Calculated properties

According to r2SCAN+rVV10, a top In atom (originally bonded to 5 O) carrying 2 acac (the surface has 2 H on its O atoms) on bare (111) facet of bixbyite-structured In$_2$O$_3$ (1.78 nm² supercell) (remark: a state may be metastable) has a Bader partial charge on the indium atom of 2.01 e, a total Bader charge of the ligands of -1.41 e, a displacement of the In atom away from the surface of 0.51 Å, a shortest In–surface bond length of 2.09 Å and a number of surface bonds retained by the In atom of 4.